Calculated properties

crystal & system & functional & remark & deformation energy of the surface [eV] & deformation energy of the adsorbate [eV] & interaction energy of the deformed adsorbate and surface [eV] & nonlocal dispersion term of the adsorption energy [eV] \\
\hline
Ru(EtCp)2 adsorbed on bare MgO(100) & intact molecule, surface coverage 0.71 nm^-2 & r²SCAN+rVV10 & - & 0.00 & 0.08 & -0.90 & -0.57 \\
Zr(NMe2)4 adsorbed on β-Si3N4(0001) with 6.0 OH and 6.0 NH per nm² & intact molecule, surface coverage 0.67 nm^-2 & r²SCAN+rVV10 & the surface is metastable, as it has a lower form; at best metastable, as a reacted form is lower in r2SCAN+rVV10 & 0.53 & 0.19 & -1.80 & -0.65 \\
SiMe3(OMe) adsorbed on bare monoclinic HfO2(-111) & intact molecule, surface coverage 0.76 nm^-2 & r²SCAN+rVV10 & - & 0.22 & 0.13 & -1.73 & -0.50 \\
HfCp(NMe2)3 adsorbed on Ge(100)-(2×1), with one OH and one H on each dimer, and every OH on the same side of the row & intact molecule, surface coverage 0.78 nm^-2 & r²SCAN+rVV10 & partly dissociated, with a bond stretched by over 18%; at best metastable, as a reacted form is lower in r2SCAN+rVV10 & 2.01 & 1.67 & -4.69 & -0.90 \\